DFT results

| formula | system | theory | remark | E_f [reference phases: Ru(s), CH₄(g), H₂(g)] [eV] |
|---|---|---|---|---|
| Ru(cyclo[C(CH2CH2)CHCHCHCHCH])(chd) adsorbed on Ru(10-15) | chd: 1,3-cyclohexadiene | r2SCAN+rVV10//rev-vdW-DF2 | the same calculation in rev-vdW-DF2 missed its lab check; a bond is so stretched that an adsorbate may be little more than its pieces; some starts fell apart, so it may be short-lived | 11.20 |